According to r2SCAN meta-GGA, Au6ZnSb [C2/m] has a plasma frequency ωp of 6.10 eV, a Fermi-surface rms average of vF of 9.70 ×10⁵ m/s, an interconnect figure of merit ρλ of 13.2 ×10⁻¹⁶ Ω m², a lowest Drude plasma frequency of 5.68 eV, a maximum plasma frequency of 6.38 eV and a resistivity scaling figure of merit ρλ for the best axis of 12.3 ×10⁻¹⁶ Ω m².

According to r2SCAN meta-GGA, Bi5Nb2O12 [C2/m] has a V/N of 14.9 A^3/atom.

According to r2SCAN+rVV10, monoclinic Rb3CePm2S6 [C2/m, no. 12] has an effective electron mass in the b direction of 0.65 m_0, an electron effective mass along the a axis of 0.65 m_0 and a me* (⊥ ab) of 0.73 m_0.

According to r2SCAN+rVV10, monoclinic K2LiNpSe4 [P2/m, no. 10] has an effective electron mass in the b direction of 2.2 m_0 and an electron mass 9° off the [10−1] direction of 43 m_0.

According to r2SCAN meta-GGA, tetragonal Mg3Ag12Al [P4/mmm, no. 123] has a number of 4d electrons per silver atom in filled states of 9.9, a barycentre of the filled part of the Ag 4d band referenced to the Fermi energy of -5.16 eV, a number of 3p electrons per aluminum atom in filled states of 2.7 and a barycentre of the filled part of the Al 3p band referenced to the Fermi energy of -3.40 eV.

At the r2SCAN meta-GGA level, tetragonal Mn2CoPd [P4/mmm, no. 123] shows a site-resolved magnetic moment (Mn) of 3.66 μB, a site-resolved magnetic moment (Co) of 1.58 μB and a site-resolved magnetic moment (Pd) of 0.35 μB.

According to r2SCAN+U, monoclinic NaMnAs2O7 [C2, no. 5] has an elastic constant C46 of -18.8 GPa.

At the HSE06 hybrid DFT level, Tl2AgPdCl6 [I4/m] shows a calculated band gap Eg of 0.00 eV.